Compound, Case, Functional, Remark, Result
"Ru(0001), with a quarter layer of O in hcp hollows (2×2)", "C atom (bonded to H, C and S, and to Ru of the surface) of intact adsorbed thiophene, coverage 0.99 per nm²", PBEsol ΔSCF on r²SCAN+rVV10 geometries, "not checked against measurements; partly dissociated, with a bond stretched by over 18%; a bond of the surface opens", "core-level C 1s binding-energy shift (relative to C bonded to H, C and S in gaseous thiophene, after adding the adsorbate-free surface's work function) -1.32 eV"
hydroxylated wurtzite ZnO(0001) (5.6 bridging OH/nm²), "C atom (in C2H6Al; bonded to 3 H and Al; C-Al 2.00 Å) of reacted AlMe2Cl (split into C2H6Al (on O) and Cl (on Zn)), areal coverage of 0.92 per square nanometer", HSE06 ΔSCF on r²SCAN+rVV10 geometries, not checked against measurements; the slab has an unscreened polarization field; other products may be lower, core-level C 1s binding-energy shift (relative to C bonded to 3 H and Al in gaseous AlMe2Cl) -3.31 eV
Mo(110) (clean surface), "C atom (in C8H10O2Ru; bonded to 3 H and C; one of 2 alike) of reacted tricarbonyl(2,3-dimethylbutadiene)ruthenium (split into C8H10O2Ru (on Mo) and CO (on Mo)), areal coverage of 0.89 per square nanometer", r²SCAN ΔSCF on r²SCAN+rVV10 geometries, "not checked against measurements; other products may be lower; the hole is probably overscreened in this small cell; a charge-transfer final state, so the main line may lie higher", "core-level C 1s binding-energy shift (relative to C bonded to 3 H and C in gaseous Ru(dmbd)(CO)3, after adding the adsorbate-free surface's work function) -1.25 eV; final-state (screening) part of the C 1s shift (relative to C bonded to 3 H and C in gaseous Ru(dmbd)(CO)3, after adding the adsorbate-free surface's work function) -1.48 eV"
SiO2 on the polar faces of 4H-SiC (model 4), "C atom (bonded to 1 C at 1.57 Å and 3 Si at 1.92 to 1.95 Å; 1.6 Å from the defect's centre; 1.3 Å into the 4H-SiC from the interface at the Si face (0001) of 4H-SiC) at a C dangling bond (backed by three C, a C on a Si site of the top layer) (charge 0; spin moment 1 μB; 1.1 Å into the 4H-SiC from the interface at the Si face (0001) of 4H-SiC) in a stack", HSE06 ΔSCF, atoms' shifts narrowly missed their lab check; one small model of the interface; the mean of any spin-split line, core-level C 1s binding-energy shift (relative to the same atom without the defect) 0.13 eV